| Crystal | Case | Theory | Remark | Energy cost of deforming the surface to its adsorbed geometry [eV] | Distortion energy of the adsorbate, E_dist,ads [eV] | Interaction energy between the deformed adsorbate and the deformed surface [eV] | non-local van der Waals contribution to the adsorption energy [eV] |
|---|---|---|---|---|---|---|---|
| AlMe3 adsorbed on GaN(0001), with H on three in four of the top Ga atoms | intact molecule, surface coverage 0.95 nm^-2 | r2SCAN+rVV10 | the slab has an unscreened polarization field; a bond of the surface opens | 1.17 | 2.05 | -4.95 | -0.48 |